tetragonal Al₅PtRh₄ (space group P4/mmm)
functional: WC
density of states within about 0.2 eV of the Fermi level: 0.277 states/eV per atom

tetragonal Pd₅Rh(101) surface (space group P4/mmm), thickness t = 5.3 Å
functional: AM05
density of states within about 0.2 eV of the Fermi level: 2.215 states/eV per atom